Computed values

r2SCAN+rVV10 predicts that MgHg4SeS4 [I-4] has a bulk modulus K of 59 GPa.

r2SCAN predicts that Zn2Be3Te5 [C2] has a bulk modulus K of 55 GPa.